Computed values

At the HSE06 level, Ta5Ru (space group P4/mmm) shows a density of states within about 0.2 eV of the Fermi energy of 0.569 states/eV per atom.

According to r2SCAN, the (110) surface plane of intermetallic SrLa4Ag5 (space group P4/mmm) (8.0 Å slab) (remark: doubtful: the cells may differ in a second way, such as a distortion that only some of them made, so their differences needn't come from the stated change) has a surface formation energy of 0.8 J/m^2.

At the HSE06 level, the (100) surface plane of HOSeY (space group P21/m) (15.4 Å slab) shows a calculated lowest direct band-gap energy E_dir of 3.638 eV.

At the PBEsol level, niobium molybdenum tungsten boride (Nb4MoW3B4) (space group Cm) shows a calculated band gap of 0.0 eV.

According to r2SCAN, Br4ClCs2In (space group I4mm) has a B_0 of 10 GPa.

At the HSE06 level, the (001) surface plane of intermetallic HfRhAl (space group Pnma) (11.2 Å slab) shows a density of states within about 0.2 eV of the Fermi energy of 0.380 states/eV per atom.

According to HSE06, As3Ga4InP2 (space group I-4m2) has a calculated widest gap in the density of states around E_F of 1.427 eV and a calculated HOMO-LUMO gap of 1.427 eV.

At the r2SCAN+D3(BJ) level, the (110) surface plane of zirconium titanium niobium nitride (ZrTi2Nb2N5) (space group I4mm) (4.4 Å slab) shows a surface formation energy of 1.8 J/m^2.

At the BLYP level, a Pt substitutional on Ni (Pt_Ni) (next to 3 Ge) in GeLa2Ni2Si (space group P-6m2) (1-in-8 replacement) shows a density of states within about 0.4 eV of the Fermi energy of 0.885 states/eV per atom.

According to HSE06, a C substitutional on O (C_O) (4-fold site) in magnesium vanadium oxide (MgVO3) (space group Cmcm) (1-in-18 replacement) has a calculated widest gap in the density of states around E_F of 2.746 eV, a calculated HOMO-LUMO gap of 2.746 eV, a net spin magnetisation per cell of 4 μ_B and a largest atomic spin magnetic moment of 0.783 μ_B.

According to PBEsol, a (10-10) film of Y3Rh2Au3 (about 12 Å thick (on the ordered crystal's own axes), with Co for the outermost Rh) has a WF of 3.5 eV.

According to HSE06, a Ga substitutional on Pt (Ga_Pt) (next to 3 Pt and 3 Te) in platinum telluride (Pt2Te3) (space group C2/m) (1-in-12 replacement) has a substitution energy E_sub of 1.1 eV.

At the r2SCAN-L level, intermetallic Ta3IrRh2 (space group P4/mmm) shows a density of states within about 0.4 eV of the Fermi energy of 0.771 states/eV per atom.

At the r2SCAN level, a neutral Ca vacancy (V_Ca) (3-fold site) in BCa2N (space group C2/m) (24-atom host supercell) shows an average displacement of first-nearest-neighbor atoms away from the defect site of 0.170 angstrom and a largest displacement of a host atom of 0.200 angstrom.

At the PBEsol level, the (10-10) surface of Sr2RuGa3 (space group P63/mmc) (5.0 Å film) shows a surface formation energy of 0.7 J/m^2.

According to PET-OMAD-S (machine-learned potential), the (001) surface plane of intermetallic TiPd4 (space group I4/m) (3.8 Å slab) has a surface formation energy of 1.9 J/m^2.

At the HISS level, D019 Ir3Mo shows a density of states within about 0.4 eV of the Fermi energy of 0.444 states/eV per atom.

According to HISS+SOC, tantalum zinc gallium carbide (Ta4ZnGaC2) (space group P-6m2) has a calculated band gap of 0.0 eV.

According to MVS, a neutral Fe-on-Ir antisite defect (Fe_Ir) (site 3 of 7) in intermetallic Fe3Ir13 (space group Amm2) (32-atom host supercell) has a density of states within about 0.4 eV of the Fermi energy of 0.824 states/eV per atom, a near-E_F spin polarization of -7.82 %, a net spin magnetisation per cell of 26.28 μ_B and a largest atomic spin magnetic moment of 3.346 μ_B.

According to optPBE-vdW, the (110) surface plane of titanium iron nitride (Ti3FeN) (space group Cmcm) (5.7 Å slab) has a density of states within about 0.2 eV of the Fermi energy of 0.850 states/eV per atom.

At the r2SCAN+SOC level, intermetallic TaWMo2 (space group Imm2) (remark: doubtful: it includes the strain energy of another functional's geometry) shows a ΔH_f of -0.1 eV/atom.

According to PBEsol, an Ag substitutional on K (Ag_K) in francium potassium iron fluoride (Fr2KFeF6) (space group Fm-3m) (1-in-4 replacement) has a substitution energy E_sub of 4.1 eV.

At the r2SCAN level, molybdenum boride (Mo3B2) (space group P4/mbm) shows an a-axis lattice constant of 6.020 angstrom and a cell length c of 3.147 angstrom. Experimentally, it has a = 6, c = 3.15 Å (U3Si2 type).

At the DD-RSH-CAM+SOC level, a neutral S-on-Sn antisite defect (S_Sn) (site 2 of 2) in titanium tin sulfide (Ti2Sn3S10) (space group P-3m1) (45-atom host supercell) shows a calculated widest gap in the density of states around E_F of 1.344 eV and a calculated HOMO-LUMO gap of 1.344 eV.